First-principles data

formula  system  method  remark  zero-point shift in the permeation activation energy relative to F2(g) [eV]
an extra F atom in amorphous W64B20N16  mean over cells  DFT-r2SCAN  not checked against measurements; one hop may have a higher saddle; a cell of the glass isn't fully settled; the settled glass's own saddles weren't calculated, which makes the barrier unsure; an unconverged hop may be higher; leaves out a cell with no converged saddle; a learned potential made the glass  0.02